DFT results

Formula; Space group; Method; Remark; ΔH_mix relative to MnFe5 (Cmmm) and VFe5 (Cmmm) [meV/atom]
monoclinic MnVFe10; #12; MS-PBEl; doubtful: it includes the strain energy of another functional's geometry; -8.227